First-principles data

Within PBEsol, MoAl$_{7}$ [No. 10] is found to have a compression modulus of 108 GPa.
Ga$_{2}$Al$_{2}$PSb$_{2}$As [No. 5] was studied in DD-RSH-CAM+SOC, where its theoretical min. direct gap equals 1.528 eV.